trigonal SiO$_{2}$ in P3$_{1}$21, α-quartz polymorph, unconfined uniaxial compression parallel to [2$\bar{1}$$\bar{1}$0] | DFT (r2SCAN) | lowest phonon frequency (over a small supercell's wavevectors without the translations, negative if imaginary, at 16% compressive strain): 2.60 THz